DFT results

SnGa5La (P4/nmm, #129) | r²SCAN | ΔH_f -0.36 eV atom⁻¹
Pd3Cu (P2/m) | r²SCAN | mass density 11.23 g/cm^3 | ΔE vs. competing phases 13 meV/atom | crystal binding energy relative to isolated atoms 4.09 eV atom⁻¹ | electronic density of states at the Fermi level N(E_F) 1.20 per eV per atom
cesium tellurate (Pnma, #62) | HSE06 | calculated band gap 4.93 eV
Sr3PtHfTiO9 (P21/c) | r²SCAN | overpotential for water oxidation to O₂ 0.44 V | free energy change from *OH to *O 1.67 eV | Gibbs free energy of OH adsorption 0.40 eV | absolute deviation of ΔG_O − ΔG_OH from 1.6 eV 0.07 eV
Li8GeO6 (P63cm), (10-10) surface | r²SCAN | valence band maximum below the vacuum level 4.62 eV
V2AlO4 (R3m, #160) | r²SCAN | shear modulus μ 88 GPa | Young's modulus (Y) 231 GPa
ordered CdSn0.5Si0.5P2 (I-4, #82) | r²SCAN | minimum site-exchange energy of two unlike atoms 0.25 eV
(110)-oriented AuPdY surface (I4mm, #107) | r²SCAN | E_surf 1.00 J m⁻²
(410)-oriented HgBaS2 surface (Pa-3, #205) | r²SCAN+rVV10 | E_surf 0.56 J m⁻²
niobium monoboride (Pnma, #62), oxygen at an interstitial site (O_i) | r²SCAN | effective volume of one added oxygen atom 9.8 Å³
TiAlPrBaO6 (P4mm, #99) | r²SCAN | ΔH_f -3.44 eV atom⁻¹
(0001)-oriented Zr5C3S2 surface (R-3m, #166) | r²SCAN | E_surf 1.66 J m⁻²
NaLaSe2 (R-3m) | r²SCAN+rVV10 | bulk modulus 38 GPa
SnPbP4N8 (Pc, #7) | r²SCAN+rVV10 | mean atomic volume 12.9 Å^3/atom
ZnBaSi (I4_1md, #109) | r²SCAN | ΔH_f -0.38 eV atom⁻¹
MoSiO5 (P2_12_12_1, #19) | r²SCAN+U+rVV10 | mass density 3.52 g/cm^3 | ΔE vs. competing phases 105 meV/atom
Al4IrRh3Ba (P4/nmm, #129) | r²SCAN+rVV10 | mean atomic volume 17.0 Å^3/atom
Ir16BeY7O48 (P31m, #157) | r²SCAN | mass density 8.35 g/cm^3 | ΔE vs. competing phases 97 meV/atom | crystal binding energy relative to isolated atoms 5.51 eV atom⁻¹
Ti13S14 (Pm, #6) | a learned potential, on slabs that it relaxed and DFT didn't | average surface energy of the equilibrium crystal shape from slabs relaxed with a machine-learned potential rather than DFT 0.93 J m⁻² | percentage area of the dominant form in the equilibrium habit, from slabs optimised with a machine-learned interatomic potential and not DFT 62 % | flatness of the Wulff polyhedron based on surface slabs relaxed only with a machine-learned force field 3.1 | Wulff shape elongation (MLIP-relaxed slabs, no DFT relaxation) 1.11 | sphericity of the equilibrium crystal shape from slabs relaxed with a machine-learning potential rather than DFT 0.72
SnCa2SrTe4 (I4/mmm, #139) | an optimally tuned hybrid with spin-orbit coupling | calculated band gap 1.13 eV
MgPdAu6 (Fm-3m), (111) surface, slab: large | the study of adsorption in BEEF-vdW (on RPBE's structures) | σ_BEEF-vdW(ΔE_ads(H)) 0.11 eV | BEEF-vdW ensemble standard deviation of the CO adsorption energy 0.14 eV | BEEF-vdW error estimate for the adsorption energy of H relative to that of CO 0.10 eV
MoHg3Mg8SbTe11 (P1, #1) | r²SCAN+rVV10 (remark: the magnetic order is undecided) | net spin moment 0.12 μB/atom
(010)-oriented TaBa2N3 surface (C2/c, #15) | r²SCAN | E_surf 0.53 J m⁻²
(As4S5)(S8)3 (P1) | HSE06 | calculated smallest valence-to-conduction band separation at the same k-point 3.08 eV